Computed values

SnSi₇ in Cmm2, No. 35 / SCAN+rVV10 / calculated band gap: 0.3 eV